Simulation summary

At the HSE level, Ga2Ti6C (Fm-3m) (remark: doubtful) shows an energy of formation of -0.5 eV/atom. At the r²SCAN level, VTa2MoC2 (Pm) shows an energy of formation of -0.5 eV/atom. At the PET-OMat-S (machine-learned potential) level, In2STe2 (Cc) shows an energy of formation of -0.4 eV/atom. At the N12 level, GaScAg (P63/mmc) shows an energy of formation of -0.4 eV/atom. At the HSE level, Y2InSc3N6 (Pmmm) shows an energy of formation of -1.6 eV/atom. At the LDA level, Na2K3RbP2 (P3m1) shows an energy of formation of -0.3 eV/atom. At the HSE level, GaK2H5 (P4/mmm) shows an energy of formation of -0.1 eV/atom. At the RPA@r²SCAN level, NiAl4Sn (P4/mmm) shows an energy of formation of -0.2 eV/atom. According to MS-B86bl, Hf3Si (Pm-3m) has an energy of formation of -0.3 eV/atom. At the r²SCAN level, Pt2CuAl (P4/mmm) shows an energy of formation of -0.7 eV/atom. At the HSE06+D3(BJ) level, TiZrHfTeO5 (P1) shows an energy of formation of -2.8 eV/atom. At the OFR2 level, Sn3Si7 (Imm2) shows an energy of formation of 0.1 eV/atom.